formula, symmetry, theory, energy above the convex hull [meV per atom], D_calc [g/cm³], formation energy per atom including spin-orbit coupling [eV per atom]
CuFeAu2O6, "C2/c, no. 15", r²SCAN+U, 104, 8.74, -0.643